First-principles data

crystal, functional, result
O/Ru(0001) (1000 L O2 at 250 K), PET-MAD (a learned potential), adsorption energy of the last O atoms added -2.10 eV; average E_ads of O -3.04 eV
O2 on the bare V(110) surface, r2SCAN (VASP), energy barrier for O2 dissociation 0.00 eV; O2 dissociative chemisorption energy -10.94 eV; φ of the starting surface before O2 is added 4.92 eV
(10-11) grain boundary in Ru with O substituted at the small-volume site, PET-MAD (a learned potential), grain boundary segregation energy per defect -1.16 eV; grain boundary energy -1.01 J/m^2; volume expansion per unit boundary area 0.687 angstrom
Ir Σ7(123) GB with P and C interstitials at sites 2 and 3 respectively, DFT (r2SCAN), grain boundary segregation energy per defect -1.41 eV; grain boundary energy -0.11 J/m^2; volume expansion per unit boundary area 1.19 angstrom; specific GB resistivity γ 1.033 fΩ m²